First-principles data

formula; space group; functional; result
Hf₄CO; P2/m, #10; r²SCAN; lowest optical phonon at the zone centre (negative if imaginary) 85.46 cm⁻¹
HgPbSn₂S₃Se; Pm, #6; SOGGA; formation energy -0.36 eV per atom